{"formula": "TaNbW6", "sg": "Imm2", "case": "(010) surface, 11.2 Å film", "xc": "PBEsol", "surface energy per unit area [J/m2]": 3.39}
{"formula": "VGeO4", "sg": "I41md", "xc": "PET-OMat-S (machine-learned potential)", "remark": "doubtful: the cell and its end members may not have kept one structure", "E_mix (ref. GeO2 and VO2, both P42/mnm) [meV per atom]": 2.585}
{"formula": "Ta4NbC5", "case": "(001) film, about 9 Å thick, with Hf for the outermost Ta", "xc": "HSE06", "density of electronic states g(E) within roughly 0.2 eV on either side of the Fermi level [states/eV per atom]": 0.148}
{"formula": "Fe2Co5Ni5", "sg": "C2/m", "xc": "r2SCAN", "net spin moment [μB/atom]": 1.52}
{"formula": "Mo4 Si3 V1", "case": "slab model of the (101) surface, film thickness ~11 Å, plane indexed on the ordered lattice", "xc": "vdW-DF-cx", "WF [eV]": 4.24}
{"formula": "Al2 Ga1 In3 N6(100) surface", "sg": "C2, no. 5", "case": "9.9 Å thick film", "xc": "HSEsol", "calculated energy gap [eV]": 1.88}
{"formula": "Ga5 Hf1 Sc2", "sg": "I4mm, no. 107", "case": "neutral gallium-on-hafnium antisite defect, supercell size: 64 atoms, reference: pure elements", "xc": "r2SCAN", "E_form [eV]": 1.21}
{"formula": "Nb2 Pt1 S6", "case": "two-dimensional structure", "xc": "WC", "WF [eV]": 5.62}
{"formula": "La2 Pd1 Rh2(101) surface", "sg": "P4/mbm, no. 127", "case": "5.1 Å thick film", "xc": "PBEsol", "density of electronic states g(E) within roughly 0.2 eV on either side of the Fermi level [states/eV per atom]": 0.628}
{"formula": "wolframite-type magnesium molybdate", "case": "phosphorus at the oxygen position (next to 1 Mg and 2 Mo), 12.5% P doping", "xc": "PBEsol+DMFT", "largest paramagnetic-state d-shell local moment at long times [μ_B]": 0.810, "instantaneous d-shell moment (maximum over sites) [μ_B]": 1.672}
{"formula": "Al1 N6 Sc3 Y2", "sg": "Pm, no. 6", "case": "neutral yttrium monovacancy (site 1 of 2), 24-site supercell", "xc": "rev-vdW-DF2", "calculated widest DOS gap near the Fermi level E_F [eV]": 0.861, "calculated E_LUMO − E_HOMO [eV]": 0.000}
{"formula": "Ga1 In2 P3", "sg": "Pmm2, no. 25", "case": "neutral indium monovacancy (site 1 of 3), 24-site supercell", "xc": "SCAN+rVV10", "remark": "doubtful: the moment doesn't fit the electron count, so bands are partly filled on this k-mesh", "net spin magnetisation per cell [μ_B]": 1.333, "maximum local spin moment [μ_B]": 0.150}
{"formula": "MnCo5", "sg": "P4/mmm", "case": "(101) surface, 4.7 Å film", "xc": "HSE06", "remark": "doubtful: it includes the strain energy of another functional's geometry", "surface energy per unit area [J/m2]": 1.60}
{"formula": "N3 Nb2 Zr1", "sg": "P-6m2, no. 187", "case": "carbon at the nitrogen position (site 1 of 3), 1 out of 24", "xc": "SevenNet-l3i5 (machine-learned potential)", "substitution energy [eV]": 1.42}
{"formula": "rock-salt zirconium(IV) carbide", "case": "antimony at the zirconium position, 1 out of 16", "xc": "PET-OMat-S (machine-learned potential)", "substitution energy [eV]": 6.07}
{"formula": "double perovskite barium lutetium tantalate", "case": "yttrium at the barium position, 1 out of 8", "xc": "PBEsol", "calculated widest DOS gap near the Fermi level E_F [eV]": 3.456, "calculated E_LUMO − E_HOMO [eV]": 0.000}